Task: estimate the DFT-PBEsol result for intermetallic LaPt5Al2 in I4/mmm (remark: without LO-TO splitting).
Answer: top optical phonon 345 cm⁻¹